DFT results

We ran DFT (r2SCAN) on Sc2MnSe4 in C2/m and found that its me* is 0.77 m0.
When BiSn2CoLa in P4/mmm is calculated with r2SCAN+rVV10, the Sn 5s orbital occupancy per atom is 1.5, the mean energy of the filled tin 5s states measured from the Fermi level is -7.73 eV, the Sn 5p orbital occupancy per atom is 2.4, the mean energy of the filled tin 5p states measured from the Fermi level is -3.30 eV, the Bi 6s orbital occupancy per atom is 1.7 and the mean energy of the filled bismuth 6s states measured from the Fermi level is -10.87 eV.
When GaBF4 in Pnma is calculated with DFT (r2SCAN), the density of states effective mass for electrons is 1.5 m0, the conduction-band effective DOS at 300 K is 4.4e+19 per cm³, the energy separation to the next conduction band is 0.00 eV, the hole effective mass is 6.2 m0, the effective hole mass for density of states calculations is 12 m0 and the hole effective density of states (Nv) at 300 K is 9.9e+20 per cm³.
When recoil-free γ-ray resonance absorption by gadolinium-155 in GdKGe2O6 in C2/c is calculated with DFT (r2SCAN), the Gd IS (vs. SmPd3 source) is 0.50 mm/s, the quadrupolar coupling constant at the Gd nucleus is 6.43 mm/s, the Vzz(Gd) is 14.6 ×10²¹ V/m² and the quadrupole asymmetry parameter for gadolinium is 0.15.
When AlRbSiO4 in P63 is calculated with DFT (r2SCAN), the mean Bader atomic volume of rubidium is 25.1 Å3, the mean Bader atomic volume of aluminum is 3.5 Å3, the mean Bader atomic volume of silicon is 2.7 Å3 and the mean Bader atomic volume of oxygen is 18.1 Å3.
When Zr5Ge3N in P63/mcm is calculated with DFT (r2SCAN), the reflectivity (450 nm) is 46 %, the reflectivity (550 nm) is 45 %, the reflectivity (633 nm) is 48 % and the reflectivity (650 nm) is 47 %.
When GaCsHP3O10 in C2 is calculated with DFT (r2SCAN), the mh* along a is 3.4 m0 and the mh* (∥ b) is 34 m0.
When BaNa2Si2O6 in P21 is calculated with DFT (r2SCAN), the mean Bader atomic volume of sodium is 8.7 Å3, the mean Bader atomic volume of barium is 25.2 Å3, the mean Bader atomic volume of silicon is 2.8 Å3 and the mean Bader atomic volume of oxygen is 17.7 Å3.
When YGeCl5 in C2/c is calculated with r2SCAN+rVV10, the closest Ge–Cl contact distance is 2.42 Å and the closest Y–Cl contact distance is 2.59 Å.
When PbFeTe2O6 in C2/c is calculated with r2SCAN+U+rVV10, the Pb 6s orbital occupancy per atom is 1.9, the mean energy of the filled lead 6s states measured from the valence band edge is -6.28 eV, the Pb 6p orbital occupancy per atom is 0.9, the mean energy of the filled lead 6p states measured from the valence band edge is -4.32 eV, the Fe 3d orbital occupancy per atom is 6.1 and the mean energy of the filled iron 3d states measured from the valence band edge is -3.43 eV.
We ran DFT (r2SCAN) on V2Ru5SiB2 in P4/mbm and found that its formation energy from the elements is -0.5 eV per atom.
When C14H10Br2CuN4 in P21/c is calculated with r2SCAN+rVV10 shifted to the HSE06 gap, the zero-frequency electronic refractive index is 1.95, the electronic dielectric constant is 3.80, the refractive index at a wavelength of 589 nm is 2.03, the birefringence Δn at long wavelengths is 0.320, the optical anisotropy Δn (589 nm) is 0.359 and the Abbe coefficient is 13.
When LaYPdSe3 in P21/m is calculated with DFT (r2SCAN), the closest Pd–Se contact distance is 2.55 Å, the closest Y–Se contact distance is 2.78 Å and the closest La–Se contact distance is 3.00 Å.
When UBa3NaS6 in R-3c is calculated with r2SCAN+rVV10, the size of the spin moment per uranium atom with spin-orbit interaction included is 1.08 μB.
We ran DFT (r2SCAN) on Ir3Co3Nb2 in Pm and found that its plasma frequency is 2.93 eV, its RMS Fermi velocity is 3.12 ×10⁵ m/s, its product of resistivity and mean free path is 20.3 ×10⁻¹⁶ Ω m², its minimum plasma energy ħω_p is 2.42 eV, its largest principal plasma frequency is 3.47 eV and its electrical resistivity times electron mean free path (ρ·λ) for transport along the best axis is 14.7 ×10⁻¹⁶ Ω m².
When Y2C in Fd-3m is calculated with DFT (r2SCAN), the reflectivity (450 nm) is 29 %, the reflectivity (550 nm) is 44 %, the reflectivity (633 nm) is 37 % and the reflectivity (650 nm) is 36 %.